Computed values

## MgZn4S5 (space group Imm2)
HSE06@PBE results
calculated band gap: 3.48 eV